DFT results

1. Ga<sub>2</sub>BN<sub>3</sub> (Imm2), neutral Ga-on-N antisite defect (Ga<sub>N</sub>) (next to 1 B), 30-atom cell, chemical potentials of the pure elements: DFT-LDA (remark: doubtful: it includes the strain energy of another functional's geometry) energy of formation 6.87 eV
2. Ta2Nb4CN5 (P-6m2), neutral C vacancy, 48-atom cell, from the pure elements: PET-OMat-S (machine-learned potential) energy of formation 2.49 eV
3. ReAl<sub>12</sub> (Im-3), In replacing Al (In<sub>Al</sub>), 8.33% In doping: WC density of electronic states g(E) within roughly 0.4 eV on either side of the Fermi level 0.260 states/eV per atom
4. ordered Ga<sub>0.5</sub>Al<sub>0.5</sub>Sb (Pmn2<sub>1</sub>), (100) facet, 13.0 Å thin film: HSE06 hybrid DFT calculated direct band gap 1.711 eV